Simulation summary

r²SCAN+D4 gives CaBa$_2$Na$_3$P$_2$Sb [#38] a direction-averaged optical dielectric constant of 7.705 and an orientationally averaged refractive index in the long-wavelength limit of 2.776.
AM05 predicts that TaBiCaBaO$_6$ [#146] has a direction-averaged optical dielectric constant of 5.309, an orientationally averaged refractive index in the long-wavelength limit of 2.304 and a n$_e$ − n$_o$ of -0.070.
GGA-PBEsol gives La$_2$H$_2$Te$_2$SeS [#6] a direction-averaged optical dielectric constant of 7.479 and an orientationally averaged refractive index in the long-wavelength limit of 2.735.
GGA-PBEsol gives AgCs$_3$O$_2$ [#72] a direction-averaged optical dielectric constant of 4.111 and an orientationally averaged refractive index in the long-wavelength limit of 2.028.
EV93 predicts that ordered Mg$_{0.75}$Hg$_{0.25}$S [#65] (remark: doubtful) has a direction-averaged optical dielectric constant of 6.488 and an orientationally averaged refractive index in the long-wavelength limit of 2.547.
GGA-PBEsol gives ordered In$_{0.6}$Al$_{0.4}$P$_{0.4}$As$_{0.6}$ [#44] (remark: doubtful) a direction-averaged optical dielectric constant of 11.35 and an orientationally averaged refractive index in the long-wavelength limit of 3.369.
r²SCAN predicts that Li2ZnBrCl3 [Cm] has a direction-averaged optical dielectric constant of 2.671 and an orientationally averaged refractive index in the long-wavelength limit of 1.634.
r²SCAN+D3(BJ)-ATM gives BaCd2O3 [Immm] (remark: doubtful) a direction-averaged optical dielectric constant of 4.836 and an orientationally averaged refractive index in the long-wavelength limit of 2.199.
GGA-PBEsol predicts that Zn$_2$CaK$_2$Te$_4$ [#12] (in the unit cell of K$_2$CaCd$_2$Te$_4$) (remark: doubtful) has a direction-averaged optical dielectric constant of 6.113 and an orientationally averaged refractive index in the long-wavelength limit of 2.473.
GGA-PBEsol gives Y$_2$CaO$_4$ [#227] a direction-averaged optical dielectric constant of 3.776, an orientationally averaged refractive index in the long-wavelength limit of 1.943 and a n$_e$ − n$_o$ of 0.000.
GGA-PBEsol predicts that ordered CsSrP$_{0.5}$As$_{0.5}$ [#99] (remark: doubtful) has a direction-averaged optical dielectric constant of 6.267, an average κ$_L$ at 300 K of 0.868 W/mK, a 300 K lattice thermal conductivity (LTC) transverse to the c axis of 1.015 W/mK, a lattice thermal conductivity in the c direction at 300 K of 0.574 W/mK, an isotopically pure lattice thermal conductivity κ$_{pure}$ at 300 K, averaged over x, y and z of 0.869 W/mK and an orientationally averaged refractive index in the long-wavelength limit of 2.503.
GGA-PBEsol predicts that ordered Mg$_{0.25}$Zn$_{0.75}$Se$_{0.75}$Te$_{0.25}$ [#38] (+1.5% isotropic strain within the (001) plane) (remark: doubtful) has a direction-averaged optical dielectric constant of 7.138 and an orientationally averaged refractive index in the long-wavelength limit of 2.672.
GGA-PBEsol gives Al2SnS [I-42d] (remark: doubtful) a direction-averaged optical dielectric constant of 13.70 and an orientationally averaged refractive index in the long-wavelength limit of 3.701.
r²SCAN predicts that dialuminum trisulfide [#9] has a direction-averaged optical dielectric constant of 4.477 and an orientationally averaged refractive index in the long-wavelength limit of 2.116.
r²SCAN gives PbTa2O6 [C2/m] a direction-averaged optical dielectric constant of 4.446 and an orientationally averaged refractive index in the long-wavelength limit of 2.109.
r²SCAN+D3(BJ) predicts that wurtzite-derived Zn$_2$PN$_3$ has a direction-averaged optical dielectric constant of 5.022 and an orientationally averaged refractive index in the long-wavelength limit of 2.241.